According to HSE06@PBE, ZrSnPtSe6 in R3 (+0.8% biaxial strain in the (0001) plane) has a calculated E$_{g}$ of 1.01 eV.